Simulation summary

compound & system & functional & remark & result \\
\hline
a-In–Ga–Zn–O with cation ratio In:Ga:Zn = 4:1:1 & Zn atom (bonded to 5 O at 2.00 to 2.13 Å), undefected host, quenched structure no. 7 & r²SCAN with semicore states & such values missed their lab check; a learned potential made the glass & zinc-67 quadrupolar coupling C_Q -11.8 MHz \\
hydroxylated m-HfO$_{2}$(-111) (2.3 terminal OH, 2.3 bridging OH and 2.3 H$_{2}$O per nm²) & reaction O-H* + Zr(NMe2)4 → O-Zr(NMe2)3* + HNMe2 (first ligand exchange), A = 1.31 nm² per surface cell & ωB97M-V//r²SCAN+rVV10 & r2SCAN+rVV10 missed its lab check on barriers; a barrierless path may exist; includes a rearrangement after desorption; other bonds change too & overall energy barrier including desorption (largest rise from any state to a later one) 0.03 eV \\
amorphous In-Ga-Zn oxide (In:Ga:Zn = 1:3:2) & In atom (with a share of the trapped electrons; neighbours O at 2.07, 2.19 and 2.20 Å; nearest metal Ga at 2.54 Å; 2.72 Å from the defect) at interstitial H (charge -1; as a hydroxyl; nearest metals Ga at 2.4 Å, Ga at 2.7 Å, Ga at 2.7 Å, In at 2.7 Å and In at 2.8 Å) & LAK ΔSCF on r²SCAN geometries & not checked against measurements; a learned potential made the glass; metals trap two of the electrons, and in HSE06 such forms are almost never as stable as charge +1; without the cell's charged background, about 0.2 eV higher per unit of positive charge & E$_{B}$(In 3d) − ⟨E$_{B}$(In 3d, defect-free film)⟩ -0.11 eV \\
amorphous In-Ga oxide (In:Ga = 3:1) & O atom (bonded to 3 In at 2.06 to 2.14 Å), defect-free, quenched sample 8 & LAK on r²SCAN geometries & such values missed their lab check; a learned potential made the glass & C_Q(¹⁷O) 4.39 MHz \\
reaction N2H4* → 2 NH2* on Ir(211) precovered with 1.6 (MeCp) per nm² & in-plane cell area 1.82 nm² & harmonic transition-state theory on RPBE//rev-vdW-DF2 & any barrier to entering the layer is left out & log10 of the reactive sticking coefficient at 300 °C, neglecting site blocking by the layer 0.0 \\
cubic SrTiO3 (Pm-3m) with Mo on 12.5% of the Ti sites (2.1×10²¹ cm⁻³) & periodic array of neutral dopants, at the undoped r2SCAN lattice, no spin-orbit coupling & LAK on r²SCAN geometries & not checked against measurements; its carriers are neither clearly free nor bound; the conduction band edge is ill-defined & energy shift upon doping of the lowest majority-spin level of the split conduction band minimum -0.848 eV; spectral weight carried by the lowest component of the split majority-spin conduction band edge 49 %; doping-induced conduction band edge shift ΔE$_{c}$ for the second split level from the bottom (majority spin) 0.100 eV; spectral weight of the second-lowest level into which the conduction band edge splits, majority spin 44 % \\
4H-SiC & C$_{i}$-Sc$_{Si}$, 4H polytype, charge 0, spin 1/2, on the quasi-cubic site of Si, about Cs symmetry, nucleus: Si with 4 C at 1.83 to 1.95 Å, 4.6 Å from the atom with the most spin & PBEsol on HSE06 geometries & - & net spin within the atom's Voronoi cell 0.012 electrons \\
solid Mn(C2H12B2N)2 (C2H12B2N has SMILES [BH3-][N+]([BH3-])(C)C) & I-42d molecular crystal with 4 formula units in the primitive unit cell & r²SCAN+rVV10//rev-vdW-DF2 & the same calculation in rev-vdW-DF2 missed its lab check on differences between like compounds & static sublimation energy without vibrational contributions 97.6 kJ mol⁻¹; molar enthalpy of sublimation at T = 298 K 93.5 kJ mol⁻¹ \\
reaction 1/2 [RhCl(PF3)2]2(g) + 1/2 H2(g) → Rh(s) + 2 PF3(g) + HCl(g) & - & r²SCAN+rVV10//rev-vdW-DF2 & this method missed its lab check, putting depositions too far uphill & free energy of reaction, ΔG$_{r}$, at 200 °C and a partial pressure of 1 bar for each gas -0.07 eV \\
hydroxylated (0001) surface of wurtzite-type ZnO, bearing 5.6 bridging OH groups per square nanometre & reaction O-H* + Zn(acac)2 → O-Zn(acac)* + Hacac (first ligand exchange), A = 1.08 nm² per surface cell & r²SCAN+rVV10 & this method missed its lab check on barriers; the polar slab has an unscreened field & overall energy barrier including desorption (largest rise from any state to a later one) 2.09 eV \\
bare Si(100), with buckled dimers (p(2×2)) & O atom (bonded to Mo, and to Si of the surface; O-Mo 1.83 Å, O-surface Si 1.74 Å) of intact adsorbed MoO2Cl2, coverage 0.85 per nm² & r²SCAN on r²SCAN+rVV10 geometries & at best metastable, as a reacted form is lower; less sure, as electrons probably drifted into a level that the hole pulls down & Bader charge on O in the core-hole state, including the charge of the hole -0.83 e; change in adsorbate Bader electron population from the ground state to the core-hole state (overestimates electron transfer) 0.52 \\
H diffusion along the coincidence interface of Mo(110) with Si-terminated 3C-SiC(111) & 6:5 coincidence cell, rotation angle 19.5°, SiC strained by 2.3% and 0.2% & DFT-PBEsol & the same calculation in r2SCAN missed its lab check; an idealized interface & ΔE$_{sub}$ of H relative to the most stable H state there 1.03 eV; interstitial hydrogen energy relative to the most stable hydrogen state there 0.00 eV \\